DFT results

We ran HSE06 hybrid DFT on an Al-on-N antisite defect (Al_N) in w-AlN (total magnetic moment 0 μB for q = +4 and 1 μB for q = +3) (remark: the same atoms are lower as another defect; one charge is never the lowest (negative U); an unsure charge correction; one vibration describes it poorly; from an extrapolated curve; such barriers missed their lab check, and real ones can be far lower) and found that its classical e⁻ capture barrier (CCD curve crossing, q_initial = +4) is 2.42 eV.

We ran HSE06 hybrid DFT on the H–Sn complex (H_i–Sn_Ga) in hexagonal GaN (spin-polarized, total moment 0 μB at charge state +2 and 1 μB at charge state +1, not the lowest-energy structure but a metastable one at charge state +2) (remark: one charge is never the lowest (negative U); the pair isn't bound at some charges; one vibration describes it poorly; from an extrapolated curve; such barriers missed their lab check, and real ones can be far lower) and found that its classical e⁻ capture barrier (CCD curve crossing, q_initial = +2) is 0.25 eV, its activation barrier for capture of an electron at charge +2, Marcus model is 0.08 eV and its non-radiative hole-capture barrier by Marcus theory, starting from charge state +1 is 0.08 eV.

When the vacancy–Sn complex (V_Zn–Sn_Ga) in indium gallium zinc oxide (InGaZnO4) (#10) (cation-ordered structure, total magnetic moment 1 μB for q = +2 and 0 μB for q = +1) is calculated with HSE06 hybrid DFT (remark: one charge is never the lowest (negative U); the carrier changes its orbital on the way; such barriers missed their lab check, and real ones can be far lower), the classical e⁻ capture barrier (CCD curve crossing, q_initial = +2) is 0.03 eV, the activation barrier for capture of an electron at charge +2, Marcus model is 0.05 eV and the non-radiative hole-capture barrier by Marcus theory, starting from charge state +1 is 0.03 eV.

When the vacancy–C complex (V_As–C_As) in zinc blende GaAs (total magnetic moment 1 μB for q = -1 and 0 μB for q = -2) is calculated with DD-r2SCAN (remark: one charge is never the lowest (negative U); the pair isn't bound at some charges; one vibration describes it poorly; the carrier changes its orbital on the way; such barriers missed their lab check, and real ones can be far lower), the classical e⁻ capture barrier (CCD curve crossing, q_initial = -1) is 0.10 eV, the activation barrier for capture of an electron at charge -1, Marcus model is 0.07 eV and the non-radiative hole-capture barrier by Marcus theory, starting from charge state -2 is 0.17 eV.

We ran HISS on a W interstitial defect (W_i) in monoclinic HfO2 (total magnetic moment 1 μB for q = +5 and 0 μB for q = +4) (remark: the spin is unsure; an unsure charge correction; the host also self-traps holes; such barriers missed their lab check, and real ones can be far lower) and found that its classical barrier to hole trapping by the defect in charge state +4, from configuration-coordinate curves is 0.63 eV and its non-radiative hole-capture barrier by Marcus theory, starting from charge state +4 is 0.58 eV.

We ran HISS on B-site vanadium in c-BN (total magnetic moment 2 μB for q = 0 and 3 μB for q = -1) (remark: from an extrapolated curve; such barriers missed their lab check, and real ones can be far lower) and found that its classical e⁻ capture barrier (CCD curve crossing, q_initial = 0) is 0.02 eV.

We ran r2SCAN meta-GGA on Zn-site Ge (Ge_Zn) in zinc blende ZnS (#216) (total magnetic moment 0 μB for q = +2 and 1 μB for q = +1) (remark: from an extrapolated curve; such barriers missed their lab check, and real ones can be far lower) and found that its classical e⁻ capture barrier (CCD curve crossing, q_initial = +2) is 0.28 eV.

We ran r2SCAN meta-GGA on Mg on Ga's site next to a vacancy of Ga in β-Ga2O3 (C2/m) (on the Ga site with 4 O neighbours at a mean 1.84 Å and the Ga site with 6 O neighbours at a mean 2.00 Å, net spin 1 μB at charge +1 and 2 μB at charge 0, in a metastable form at charge +1 and 0) (remark: the same atoms are lower as another defect; may be a broken-symmetry spin state; one charge is never the lowest (negative U); the pair isn't bound at some charges; the carrier changes its orbital on the way; the host also self-traps holes; from an extrapolated curve; such barriers missed their lab check, and real ones can be far lower) and found that its classical barrier to hole trapping by the defect in charge state 0, from configuration-coordinate curves is 0.08 eV and its non-radiative hole-capture barrier by Marcus theory, starting from charge state 0 is 0.09 eV.

When F on O's site next to interstitial H in HfZrO4 (Pc) (on the O site with 1 Hf + 2 Zr neighbours at a mean 2.11 Å, net spin 1 μB at charge +1 and 0 μB at charge 0, in a metastable form at charge +1) is calculated with DD-r2SCAN (remark: one charge is never the lowest (negative U); the host also self-traps holes; such barriers missed their lab check, and real ones can be far lower), the classical barrier to hole trapping by the defect in charge state 0, from configuration-coordinate curves is 0.13 eV and the non-radiative hole-capture barrier by Marcus theory, starting from charge state 0 is 0.03 eV.

When Al-site Pt (Pt_Al) in alpha-Al2O3 (#167) (total magnetic moment 2 μB for q = -1 and 1 μB for q = -2) is calculated with DD-r2SCAN (remark: one charge is never the lowest (negative U); from an extrapolated curve; such barriers missed their lab check, and real ones can be far lower), the classical e⁻ capture barrier (CCD curve crossing, q_initial = -1) is 0.23 eV.

When Ge-site Rh (Rh_Ge) in rutile GeO2 (#136) (total magnetic moment 1 μB for q = 0 and 0 μB for q = -1) is calculated with HSE06 hybrid DFT (remark: such barriers missed their lab check, and real ones can be far lower), the classical e⁻ capture barrier (CCD curve crossing, q_initial = 0) is 0.41 eV, the activation barrier for capture of an electron at charge 0, Marcus model is 0.42 eV, the classical barrier to hole trapping by the defect in charge state -1, from configuration-coordinate curves is 0.51 eV and the non-radiative hole-capture barrier by Marcus theory, starting from charge state -1 is 0.48 eV.

We ran HISS on Sc on Si's site next to interstitial C in 4H-SiC (P63mc) (on the quasi-cubic site of Si, net spin 0 μB at charge +3 and 1 μB at charge +2) (remark: the same atoms are lower as another defect; one charge is never the lowest (negative U); an unsure charge correction; such barriers missed their lab check, and real ones can be far lower) and found that its classical barrier to hole trapping by the defect in charge state +2, from configuration-coordinate curves is 0.00 eV and its non-radiative hole-capture barrier by Marcus theory, starting from charge state +2 is 0.00 eV.

We ran r2SCAN meta-GGA on a vacancy of Mg in MgO (Fm-3m) (net spin 3 μB at charge +1 and 2 μB at charge 0) (remark: one charge would lose its carrier to a band; depends on the cell's size; such barriers missed their lab check, and real ones can be far lower) and found that its classical barrier to hole trapping by the defect in charge state 0, from configuration-coordinate curves is 0.16 eV and its non-radiative hole-capture barrier by Marcus theory, starting from charge state 0 is 0.16 eV.

When Cd-site Ti (Ti_Cd) in sphalerite-type CdTe (total magnetic moment 1 μB for q = +1 and 2 μB for q = 0) is calculated with DD-r2SCAN (remark: such barriers missed their lab check, and real ones can be far lower), the classical e⁻ capture barrier (CCD curve crossing, q_initial = +1) is 0.58 eV, the activation barrier for capture of an electron at charge +1, Marcus model is 0.52 eV, the classical barrier to hole trapping by the defect in charge state 0, from configuration-coordinate curves is 0.29 eV and the non-radiative hole-capture barrier by Marcus theory, starting from charge state 0 is 0.28 eV.

We ran r2SCAN meta-GGA on the C–In complex (C_i–In_Si) in Si-I (total magnetic moment 1 μB for q = 0 and 0 μB for q = -1) (remark: such barriers missed their lab check, and real ones can be far lower) and found that its classical e⁻ capture barrier (CCD curve crossing, q_initial = 0) is 0.20 eV, its activation barrier for capture of an electron at charge 0, Marcus model is 0.19 eV and its non-radiative hole-capture barrier by Marcus theory, starting from charge state -1 is 0.41 eV.

When Sn-site Bi (Bi_Sn) in rutile SnO2 (total magnetic moment 0 μB for q = +1 and 1 μB for q = 0) is calculated with r2SCAN meta-GGA (remark: such barriers missed their lab check, and real ones can be far lower), the classical barrier to hole trapping by the defect in charge state 0, from configuration-coordinate curves is 0.14 eV.

We ran HISS on the vacancy–F complex (V_O–F_O) in α-quartz SiO2 (#154) (spin-polarized, total moment 0 μB at charge state +3 and 1 μB at charge state +2, not the lowest-energy structure but a metastable one at charge state +3) (remark: one charge is never the lowest (negative U); the pair isn't bound at some charges; an unsure charge correction; the carrier changes its orbital on the way; one vibration describes it poorly; such barriers missed their lab check, and real ones can be far lower) and found that its classical barrier to hole trapping by the defect in charge state +2, from configuration-coordinate curves is 0.12 eV and its non-radiative hole-capture barrier by Marcus theory, starting from charge state +2 is 0.15 eV.

When the H–C complex (H_i–C_Si) in zinc blende Si0.5Ge0.5 (ordered-alloy cell, spin magnetization 1 μB with defect charge 0 and 0 μB with defect charge -1, defect charge -1 taken in a metastable atomic arrangement) is calculated with HISS (remark: the same atoms are lower as another defect; from an extrapolated curve; such barriers missed their lab check, and real ones can be far lower), the classical barrier to hole trapping by the defect in charge state -1, from configuration-coordinate curves is 0.78 eV.

When Zr-site Au (Au_Zr) in m-ZrO2 (total magnetic moment 1 μB for q = -4 and 0 μB for q = -5) is calculated with DD-r2SCAN (remark: it has rearranged away from the named sites; one charge is never the lowest (negative U); an unsure charge correction; from an extrapolated curve; such barriers missed their lab check, and real ones can be far lower), the classical e⁻ capture barrier (CCD curve crossing, q_initial = -4) is 0.00 eV.

We ran r2SCAN meta-GGA on Cu on Ti's site in tetragonal SrTiO3 (I4/mcm) (net spin 0 μB at charge +1 and 1 μB at charge 0) (remark: depends on the cell's size; may include a distortion of the host itself; such barriers missed their lab check, and real ones can be far lower) and found that its classical e⁻ capture barrier (CCD curve crossing, q_initial = +1) is 0.10 eV, its activation barrier for capture of an electron at charge +1, Marcus model is 0.16 eV, its classical barrier to hole trapping by the defect in charge state 0, from configuration-coordinate curves is 0.03 eV and its non-radiative hole-capture barrier by Marcus theory, starting from charge state 0 is 0.04 eV.

We ran HISS on the P–Ge complex (P_Si–Ge_Si) in β-Si3N4 (spin-polarized, total moment 1 μB at charge state 0 and 0 μB at charge state -1, not the lowest-energy structure but a metastable one at charge state -1) (remark: one charge is never the lowest (negative U); from an extrapolated curve; such barriers missed their lab check, and real ones can be far lower) and found that its classical barrier to hole trapping by the defect in charge state -1, from configuration-coordinate curves is 2.30 eV.

When Zn-site Ir (Ir_Zn) in B4 ZnO (total magnetic moment 1 μB for q = +2 and 2 μB for q = +1) is calculated with DD-r2SCAN (remark: from an extrapolated curve; such barriers missed their lab check, and real ones can be far lower), the classical e⁻ capture barrier (CCD curve crossing, q_initial = +2) is 0.05 eV and the classical barrier to hole trapping by the defect in charge state +1, from configuration-coordinate curves is 0.15 eV.

We ran r2SCAN meta-GGA on a H interstitial defect (H_i) in zircon (ZrSiO4) (total magnetic moment 0 μB for q = +1 and 1 μB for q = 0) (remark: one charge is never the lowest (negative U); from an extrapolated curve; such barriers missed their lab check, and real ones can be far lower) and found that its classical e⁻ capture barrier (CCD curve crossing, q_initial = +1) is 0.05 eV and its activation barrier for capture of an electron at charge +1, Marcus model is 0.06 eV.

We ran HSE06 hybrid DFT on interstitial H next to interstitial O in bixbyite In2O3 (Ia-3) (net spin 1 μB at charge +2 and 0 μB at charge +1, in a metastable form at charge +2) (remark: the pair isn't bound at some charges; the host also self-traps holes; from an extrapolated curve; such barriers missed their lab check, and real ones can be far lower) and found that its classical barrier to hole trapping by the defect in charge state +1, from configuration-coordinate curves is 0.25 eV and its non-radiative hole-capture barrier by Marcus theory, starting from charge state +1 is 0.25 eV.